With GFN1-xTB (tight binding), we obtain for monoclinic Pb4SSeTe2 in C2/m (ε = +1.5% along [100], all other strain components zero) an energy relative to the unstrained structure of 2.506 meV atom⁻¹ and a σ_uniaxial (tensile > 0) of 1.960 GPa.
Calculations on OsFeSb3As in Pm (-1.5% uniaxial strain along [010]) with SevenNet-l3i5 (machine-learned potential) yield an energy relative to the unstrained structure of 1.190 meV atom⁻¹ and a σ_uniaxial (tensile > 0) of -1.339 GPa.
With rev-vdW-DF2, we obtain for h-boron nitride in P63/mmc (uniaxial strain ∥ [11-20]: -2.4%) an energy relative to the unstrained structure of 14.09 meV atom⁻¹ and a σ_uniaxial (tensile > 0) of -21.10 GPa.
With PET-MAD-S 1.6 (machine-learned potential), we obtain for TaNbN2 in Imm2 (-3% biaxial strain in the (001) plane) an energy relative to the unstrained structure of 47.08 meV atom⁻¹ and an average in-plane stress (tensile positive) of -23.62 GPa.
With MACE-MPA-0 (machine-learned potential), we obtain for monoclinic PtNi3Ge2Si2 in Pm (uniaxial strain ∥ [001]: +3%) an energy relative to the unstrained structure of 4.122 meV atom⁻¹ and a σ_uniaxial (tensile > 0) of 3.247 GPa.
Calculations on orthorhombic LaSO in Cmce (uniaxial strain ∥ [100]: -1.5%) with r²SCAN yield an energy relative to the unstrained structure of 1.567 meV atom⁻¹ and a σ_uniaxial (tensile > 0) of -1.699 GPa.
With MACE-MPA-0 (machine-learned potential), we obtain for monoclinic Nb3Cr2N5 in C2/m (+3.6% biaxial (100) strain at constant perpendicular cell length) an energy relative to the unstrained structure of 29.53 meV atom⁻¹ and an average in-plane stress (tensile positive) of 12.04 GPa.
With rigid-ion Morse (force field), we obtain for cubic perovskite barium zirconium oxide (+2% biaxial (110) strain at constant perpendicular cell length) an energy relative to the unstrained structure of 14.73 meV atom⁻¹ and an average in-plane stress (tensile positive) of 7.571 GPa.
With CHGNet 0.3.0 (machine-learned potential), we obtain for AsTe in Fm-3m (+0.8% uniaxial strain along [111]) an energy relative to the unstrained structure of 0.108 meV atom⁻¹ and a σ_uniaxial (tensile > 0) of 0.181 GPa.
With PET-OMat-S (machine-learned potential), we obtain for tetragonal CdMgZn2Se4 in P-42m ((110) plane strained biaxially by +1.6%) an energy relative to the unstrained structure of 3.851 meV atom⁻¹ and an average in-plane stress (tensile positive) of 1.461 GPa.
With SevenNet-l3i5 (machine-learned potential), we obtain for ThAu in Cmcm (+1.5% biaxial strain in the (001) plane) an energy relative to the unstrained structure of 2.638 meV atom⁻¹ and an average in-plane stress (tensile positive) of 1.079 GPa.
With r²SCAN, we obtain for a free-standing 2D crystal of In6Se5S (uniaxially strained by +2% along a shortest lattice vector) an energy relative to the unstrained structure of 2.253 meV atom⁻¹ and a 2D uniaxial stress σ (positive in tension) of 1.021 N/m.
Calculations on HfTiZr2O8 in P-42m (-1% uniaxial strain along [001]) with PBEsol yield an energy relative to the unstrained structure of 1.123 meV atom⁻¹ and a σ_uniaxial (tensile > 0) of -3.407 GPa.
With PBE, we obtain for orthorhombic Cu12Sn3Sb in Pmm2 ((001) plane strained biaxially by -0.75%) (remark: doubtful) an energy relative to the unstrained structure of 0.833 meV atom⁻¹.
With PBE, we obtain for trigonal ordered Cd0.5Zn0.5O in P3m1 (sheared by +3% between the [0001] and [1-100] axes) an energy relative to the unstrained structure of 0.794 meV atom⁻¹ and a σ_shear of 0.590 GPa.
Calculations on SnGeSi in Imm2 (+1.6% biaxial strain in the (100) plane) with GFN1-xTB (tight binding) yield an energy relative to the unstrained structure of 4.621 meV atom⁻¹ and an average in-plane stress (tensile positive) of 1.628 GPa.
Calculations on rhombohedral ordered GaP0.875As0.125 in R3 (+2% biaxial (0001) strain at constant perpendicular cell length) with SevenNet-l3i5 (machine-learned potential) yield an energy relative to the unstrained structure of 7.713 meV atom⁻¹ and an average in-plane stress (tensile positive) of 3.034 GPa.
Calculations on YScN2 in P4/mmm (+1.6% uniaxial strain along [110], other dimensions held) with optB86b-vdW yield an energy relative to the unstrained structure of 3.386 meV atom⁻¹ and a σ_uniaxial (tensile > 0) of 5.354 GPa.
With MACE-MPA-0 (machine-learned potential), we obtain for rhombohedral GaAlAsSb in R3m ((0001) plane strained biaxially by -0.8%) an energy relative to the unstrained structure of 1.319 meV atom⁻¹ and an average in-plane stress (tensile positive) of -1.013 GPa.
With PET-OMAD-S (machine-learned potential), we obtain for delafossite silver indium oxide ((10-10) plane strained biaxially by -2.4%) an energy relative to the unstrained structure of 13.74 meV atom⁻¹ and an average in-plane stress (tensile positive) of -6.446 GPa.
Calculations on δ-molybdenum mononitride in P63mc ((0001) plane strained biaxially by +1%) with PBE yield an energy relative to the unstrained structure of 3.461 meV atom⁻¹ and an average in-plane stress (tensile positive) of 5.672 GPa.
With WC, we obtain for zinc-blende ZnSe in F-43m (-1% biaxial strain in the (111) plane) an energy relative to the unstrained structure of 2.486 meV atom⁻¹.
Calculations on LaScTa2O8 in Cm (+1.5% biaxial strain in the (001) plane) with MACE-MPA-0+D3(BJ) (machine-learned potential) yield an energy relative to the unstrained structure of 4.467 meV atom⁻¹ and an average in-plane stress (tensile positive) of 3.482 GPa.
Calculations on trigonal ordered SnS1.5Se0.5 in P3m1 ((0001) plane strained biaxially by +0.75%) with PET-OMAD-S+D3(BJ) (machine-learned potential) yield an energy relative to the unstrained structure of 1.091 meV atom⁻¹ and an average in-plane stress (tensile positive) of 1.049 GPa.
Calculations on tetragonal RbAgO in I4/mmm (-1.5% biaxial (100) strain at constant perpendicular cell length) with r²SCAN yield an energy relative to the unstrained structure of 2.716 meV atom⁻¹ and an average in-plane stress (tensile positive) of -1.098 GPa.
With PBEsol, we obtain for monoclinic GaAlS3 in Cc ((001) plane strained biaxially by -1.5%) an energy relative to the unstrained structure of 2.470 meV atom⁻¹ and an average in-plane stress (tensile positive) of -1.172 GPa.
Calculations on delta′-niobium(III) nitride (-3% biaxial (10-10) strain at constant perpendicular cell length) with PET-OMAD-S (machine-learned potential) yield an energy relative to the unstrained structure of 43.78 meV atom⁻¹ and an average in-plane stress (tensile positive) of -24.14 GPa.
Calculations on orthorhombic Sn2SiGeO8 in Pmmm (uniaxial strain ∥ [100]: +1%) with rigid-ion Morse (force field) yield an energy relative to the unstrained structure of 1.165 meV atom⁻¹ and a σ_uniaxial (tensile > 0) of 3.565 GPa.
Calculations on orthorhombic elemental selenium (Se) in Pmma ((001) plane strained biaxially by -3%) with PBE+D3(BJ) (remark: doubtful) yield an energy relative to the unstrained structure of 12.61 meV atom⁻¹.
Calculations on hexagonal ordered W0.5Mo0.5S2 in P-6m2 ((0001) plane strained biaxially by +2.25%) with PET-OMat-S+D3(BJ) (machine-learned potential) yield an energy relative to the unstrained structure of 14.42 meV atom⁻¹ and an average in-plane stress (tensile positive) of 5.693 GPa.
With r²SCAN, we obtain for a sheet of HfSnS2Se2 (+1.5% uniaxial strain along a shortest lattice vector, other dimensions held) an energy relative to the unstrained structure of 2.171 meV atom⁻¹ and a 2D uniaxial stress σ (positive in tension) of 1.127 N/m.
With MACE-MPA-0 (machine-learned potential), we obtain for monoclinic CoNiSi2 in P21 (ε = +2% along [001], all other strain components zero) an energy relative to the unstrained structure of 4.184 meV atom⁻¹ and a σ_uniaxial (tensile > 0) of 5.875 GPa.